Formula, Symmetry, Functional, Result
Cu2ZrS3, C2/m, r2SCAN, pressure coefficient of the band gap dE_g/dP -30.3 meV/GPa; calculated band gap volume deformation potential 1.47 eV; calculated V(∂Eg^dir/∂V) 1.03 eV; hydrostatic bulk modulus 48.5 GPa
Nb5B6, Cmmm, r2SCAN, density of states at the Fermi level 0.27 per eV per atom
CoLa2F8, "C2/m, #12", r2SCAN+U, E_hull 78 meV per atom; D_calc 4.83 g/cm3
UHg2Cs2Cl6, "C2/m, #12", r2SCAN+rVV10, separation of the two highest valence bands in the VBM spin channel 0.01 eV; energy distance to the opposite-spin VBM 0.82 eV
Cu5La4As8, "Amm2, #38", r2SCAN, average Bader volume of La 21.2 Å³; average Bader volume of Cu 13.4 Å³; average Bader volume of As 23.8 Å³
Y2MgAu3Ga4, P-4m2, r2SCAN, imaginary part of the interband dielectric function at 3 eV 13; imaginary part of the interband dielectric function at 5 eV 6.4
Cu3Au2Zn4, C2/m, r2SCAN, 450 nm reflectance 59 %; 550 nm reflectance 64 %; 633 nm reflectance 78 %; 650 nm reflectance 81 %
Mo2RhAgO8, "P-3m1, #164", r2SCAN shifted to the HSE06 gap, "E_onset (direct absorption, α = 1/μm) 3.42 eV; calculated E_onset − Eg 0.14 eV; E_onset (direct absorption, α = 10/μm) 3.43 eV; direct optical absorption coefficient α at λ = 589 nm 0.00 per μm; limiting efficiency of a 0.5-micrometre-thick solar cell based on the direct absorption spectrum 1.5 %"